First-principles data

formula, system, method, remark, mean Born effective charge of Si [e], mean Born effective charge of Zr [e], mean Born effective charge of O [e]
"6.25% Si-substituted monoclinic ZrO2, P21/c, with dopant layers occupying successive neighbouring cation planes perpendicular to c of the polar phase", "no external stress, supercell composition Zr30Si2O64", r2SCAN+rVV10, the monoclinic phase is strongly distorted, 3.86, 5.26, -2.58